Calculated properties

Q: What does HSE06 on r2SCAN geometries give for an O atom (bonded to 3 In and 1 Zn; 3.88 Å from the defect) at interstitial H (charge +1; as a hydroxyl; nearest metals Ga at 2.4 Å, In at 2.6 Å, Zn at 3.2 Å, Zn at 3.4 Å and Ga at 3.8 Å) in reduced-density amorphous InGaZnO₄ (ρ = 5.24 g cm⁻³) (remark: such values missed their lab check; a learned potential made the glass; the structure isn't a minimum in HSE06)?
A: The NQCC C_Q for ¹⁷O is 3.79 MHz.

Task: estimate the r2SCAN result for wurtzite Al₀.₆₇Sc₀.₃₃N with 6.25% Be on the cation sublattice compensated by V_N on 2.08% of N sites (stress-free, one quasi-random Al29Sc16Be3N47 cell, single domain) (remark: not checked against measurements).
Answer: piezoelectric stress coefficient e33 2.43 C/m2, piezoelectric stress coefficient e31 -0.64 C/m2, piezoelectric stress coefficient e15 -0.26 C/m2 and e31,f -2.06 C/m2

Q: What does a collision-limit estimate on ωB97M-V//PBE0-D3(BJ) give for the gas-phase reaction Se(hmds)2 → Se(hmds) + hmds (hmds: bis(trimethylsilyl)amido) (remark: not checked against measurements)?
A: The upper limit of log10 k∞ (k∞ in s⁻¹) at 200 °C is -3.3, the upper limit of log10 k∞ (k∞ in s⁻¹) at 300 °C is 1.2 and the upper limit of log10 k∞ (k∞ in s⁻¹) at 400 °C is 4.4.

Q: What does r2SCAN+rVV10 give for HNMe2 adsorbed on a free monolayer of WSe2 (coverage 0.66 per nm², intact)?
A: The distortion energy of the surface on adsorption is 0.00 eV, the E(adsorbate in adsorbed geometry) − E(relaxed free adsorbate) is 0.00 eV, the ΔE_int of the deformed adsorbate and slab is -0.37 eV and the nonlocal correlation contribution to the adsorption energy (dispersion) is -0.23 eV.

Q: What does RPBE + defect scattering theory give for interstitial C in cubic PdAl (space group P2₁3) (remark: not checked against measurements)?
A: The residual resistivity per atomic percent in the dilute limit is 33.4 μΩ cm per at.%.

Task: estimate the r2SCAN+rVV10//rev-vdW-DF2 result for cyclo[CH₂CH₂CH₂CH₂CH₂CH₂]* on Ir(111) (remark: the same calculation in rev-vdW-DF2 missed its lab check).
Answer: adsorption energy (negative values indicate binding) -0.91 eV and formation energy referenced to gas-phase CH₄ and H₂ 3.43 eV

Task: estimate the DD-PBE0 result for a single O₂ molecule in an interstitial position in amorphous 1:1 In-Zn oxide (at a site beside a void where it rests at charge 0 as a triplet O2 molecule, with O bonded to no metal, and O bonded to no metal) (remark: a learned potential made the glass; not checked against measurements, and a related check on crystals missed; one site in one model).
Answer: effective correlation energy U_eff 2.12 eV

Task: estimate the PBEsol result for the band of the umbrella of CH3 bonded to N (mixed with the antisymmetric deformation of CH3 bonded to N; 4 modes per cell) at the reacting site before the step O-H* + O-Hf(C5H5)(NMe2)2* → (O)2Hf(C5H5)(NMe2)* + HNMe2 (earlier: HfCp(NMe2)3 binds at O-H and loses NMe2 as HNMe2) on amorphous SiO₂ with 4.1 OH/nm² (1.5 nm² cell) (remark: not checked against measurements; one small patch, and a learned potential made the glass).
Answer: integrated IR absorption intensity per cell, polarised along the surface normal 4.3 km/mol

Task: estimate the r2SCAN result for Fe on In's site in wurtzite InN (space group P63mc).
Answer: Bader charge of the Fe atom in charge state +3 1.54 e, Bader charge of the Fe atom in charge state +2 1.55 e, Bader charge of the Fe atom in charge state +1 1.55 e and Bader charge of the Fe atom in charge state 0 1.54 e

Task: estimate the DD-RSH-CAM result for Sb substituting for Ga in wurtzite gallium nitride (remark: a further charge may be stable).
Answer: highest thermodynamically stable charge state 2 e and lowest charge state that is stable 0.00 e

Task: estimate the HISS result for a single oxygen vacancy with an added NH unit near the amorphous SiO₂/amorphous InGaZnO₄ heterointerface (0.8 Å into the amorphous InGaZnO4 from interface 1) (remark: one site in one model; a lower structure may be missing; includes a wider rearrangement of the stack; not checked against measurements).
Answer: defect passivation energy versus isolated N₂ and H₂ molecules, negative if exothermic, EF at mid-gap of amorphous InGaZnO₄ 1.09 eV and passivation energy, NH₃ in and H₂ out, exothermic < 0, Fermi level at amorphous InGaZnO₄ mid-gap 2.32 eV

Q: What does r2SCAN give for Rh on Al's site in alpha-Al2O3 (space group R-3c) (charge 0) (remark: such values missed their lab check)?
A: The oxygen 1s initial-state chemical shift in binding energy, referenced to the perfect lattice and averaged over the 3 atoms in the lower-valued of 2 distinct sets lying 2.0 Å from the centre of the defect is 0.20 eV, the mean O 1s BE shift vs. defect-free bulk in the initial-state approximation (3 atoms 2.0 Å from the defect centre, higher-valued of 2 groups at this distance) is 0.56 eV and the mean initial-state O 1s binding energy shift of 3 atoms at 3.2 Å from the defect centre, relative to the pristine crystal is 0.00 eV.

Task: estimate the r2SCAN result for an O vacancy with added N near the interface of SiO2 on Si0.5Ge0.5(001) strained to Si (0.3 Å into the Si0.5Ge0.5 from interface 1) (remark: one site in one model; not checked against measurements).
Answer: passivation reaction energy relative to N₂ molecules, with the Fermi level at Si₀.₅Ge₀.₅ midgap (negative if exothermic) -1.65 eV and passivation reaction energy (negative if exothermic) from NH3, releasing 3/2 H2 (Fermi level at mid-gap of Si0.5Ge0.5) -0.66 eV

Q: What does transition-state theory on optB88-vdW//r2SCAN+rVV10 give for the reaction [C4H7O]* + Hf(NEtMe)4 → NEtMe* + [C4H7O]Hf(NEtMe)3* (Hf(NEtMe)4 = tetrakis(ethylmethylamido)hafnium) at a full inhibitor layer of butanal (bound by butanal → C4H7O* + ½ H2; 4.0 per nm²) on bare W(110) (1.48 nm² cell, gas at 10 Pa) (remark: not checked against measurements; from a constrained structure, not a true saddle; the top may be a constrained point on the way into the layer; with estimated vibrations)?
A: The log10 of the rate constant from the adsorbed state in s⁻¹ at 250 °C is -28.5.

Task: estimate the LC-ωPBE-D3(BJ)/SMD//B3LYP-D4 result for the solution-phase process Si(NH₂)₃(NHSi(OH)₃) + H₂O → Si(OH)(NH₂)₃ + Si(OH)₃(NH₂) (solvent: water) (undissociated molecules at 1 mol/L in pure water, no explicit solvent) (remark: checked against only a few measurements).
Answer: reaction Gibbs energy ΔrG at 25 °C -33.9 kJ mol⁻¹

Task: estimate the LAK on r2SCAN geometries result for an O atom (bonded to 1 Ga and 3 Zn at 1.92 to 2.04 Å) in amorphous Ga-Zn oxide (Ga:Zn = 1:2) (defect-free, quenched sample 2) (remark: such values missed their lab check; a learned potential made the glass).
Answer: NQCC C_Q for ¹⁷O 1.85 MHz

Q: What does RPBE//rev-vdW-DF2 give for the reaction cyclo[C(CHCH3)CHCHCHCH]* + O* → cyclo[C(CHCH2)CHCHCHCH]* + OH* on Co(0001)?
A: The reaction barrier referenced to the separately adsorbed reactants is 1.27 eV.

Q: What does PBEsol give for Li/Ta co-substituted wurtzite GaN with cation-site fractions of 12.5% Li and 12.5% Ta (stress-free, one quasi-random Ga36Li6Ta6N48 cell, single domain) (remark: not checked against measurements; the gap is narrow, which makes responses unsure; functionals disagree widely)?
A: The piezoelectric stress coefficient e33 is -0.29 C/m2.

Q: What does r2SCAN-D4//ωB97X-D3(BJ) give for the gas-phase DEA reaction TaO(NH₂)₂ + e⁻ → Ta(NH₂)₂⁻ + O (remark: not checked against measurements)?
A: The minimum energy thermochemically required for the reaction at 0 K is 8.34 eV.

Q: What does HSE06 + Boltzmann transport with a constant mean free path give for CsCl-type LaTl (space group Pm-3m) (r2SCAN structure) (remark: not checked against measurements)?
A: The three-axis-averaged transverse orbital Δρ/ρ(0) at Bℓ = 100 T nm (ℓ the mean free path) is 0.88 %, the three-axis-averaged transverse orbital Δρ/ρ(0) at Bℓ = 1000 T nm (ℓ the mean free path) is 30 %, the orbital contribution to the longitudinal magnetoresistance at Bλ = 100 T nm, averaged over x, y and z is 0.30 % and the orbital contribution to the longitudinal magnetoresistance at Bλ = 1000 T nm, averaged over x, y and z is 6.7 %.

Task: estimate the r2SCAN on r2SCAN+rVV10 geometries result for a C atom (bonded to 3 H and Al) of intact adsorbed AlMeCl2 on bare (100)-oriented silicon surface with asymmetric dimers in a primitive (2×2) pattern (coverage 0.85 per nm²) (remark: at best metastable, as a reacted form is lower).
Answer: ground-state partial charge on C from Bader analysis -0.74 e, Bader charge on core-ionised C, counting the hole's positive charge -1.36 e and Bader electrons gained by the adsorbate upon core-hole creation (overestimates the charge transfer) 0.32

Task: estimate the PBE0-D3(BJ)/SMD//B3LYP-D4 result for the aqueous cleavage of the B-N bond of B(OH)2-NHBH2 (a cluster model of boron nitride) by HF with H3O⁺ (3 further explicit waters, etchant at 1 mol/L, its parts already together, associative path) (remark: this method missed its lab check).
Answer: ΔG of the reactant complex vs. separated reactants (25 °C) 20.8 kJ mol⁻¹, activation free energy ΔG‡ from the isolated reactants to TS1 at 25 °C (H transfer with formation of the B-F bond) 62.6 kJ mol⁻¹, Gibbs free energy of the first intermediate (adduct) relative to the separated reactants at 25 °C 39.2 kJ mol⁻¹, relative Gibbs energy of the adduct INT2 (25 °C, separated reactants as zero) 20.6 kJ mol⁻¹, ΔG(TS3, H transfer) vs. separated reactants at 25 °C 53.3 kJ mol⁻¹ and ΔG(INT3, adduct) vs. separated reactants at 25 °C 39.4 kJ mol⁻¹

Task: estimate the r2SCAN on r2SCAN+rVV10 geometries result for an O atom (in O2; bonded to O, and to Si of the surface) of reacted O3 (split into O (on Si) and O2 (on Ge and Si)) on Si0.5Ge0.5(100)-(2×1), with one H on each dimer atom (coverage 0.82 per nm²) (remark: one random arrangement of the alloy; other products may be lower; less sure, as electrons probably drifted into a level that the hole pulls down).
Answer: Bader charge on core-ionised O, counting the hole's positive charge -0.52 e and Bader electrons gained by the adsorbate upon core-hole creation (overestimates the charge transfer) 0.43

Q: What does r2SCAN give for ZrO₂ in the antipolar Pbca structure with a cation-site Te doping level of 3.12% (stress-free, one quasi-random Zr31TeO64 cell) (remark: not checked against measurements)?
A: The ΔE relative to the polar Pca2_1 phase is -5.7 meV per formula unit.